First-principles data

[r²SCAN+rVV10] Mg_6 cluster on the hydroxylated (-111) surface of monoclinic HfO₂ with 2.3 nm⁻² terminal OH and 2.3 nm⁻² bridging OH, lowest-energy 2D structure, lying flat (remark: the flat form isn't level): shortest Mg-Mg bond length in the cluster = 2.89 Å, shortest bond length to surface O = 1.98 Å, Σq_Bader over the cluster atoms = 3.39 e, total Hirshfeld spin moment of the cluster = 0.4 μ_B, binding energy of the cluster to the surface, relative to the free cluster in the same frozen geometry (positive if bound) = 5.19 eV